Computed values

formula & system & theory & remark & result \\
\hline
(101)-oriented α-cristobalite SiO2 with 4.9 single surface silanol groups per square nanometer & etch step (*O)3Si(CF3) + HF(g) → (*O)2SiF(CF3) + *OH (HF breaking the Si-O back bond), 1.63 nm² cell & HSE06-D3(BJ)//r2SCAN+rVV10 & not checked against measurements & E_ads of the reactant (negative if bound) -0.48 eV; E(product) − E(separated reactants) -0.26 eV; reaction energy E_rxn of product formation at the best site located, referenced to infinitely separated reactants -0.32 eV \\
Si(100)-(2×1), with one NH2 and one H on each dimer, and every NH2 on the same side of the row & reaction N-H* + BCl3 → N-BCl2* + HCl (first ligand exchange), 1.18 nm² cell & HSE06-D3(BJ)//r2SCAN+rVV10 with a CCSD(T) cluster correction & not checked against measurements & E_ads before reaction (negative = bound) -1.59 eV; ΔE_rxn (separated reactants → separated products) -0.74 eV; relative energy of the adsorbed product state before desorption (separated reactants = 0) -1.42 eV; energy required to desorb the gaseous product 0.68 eV \\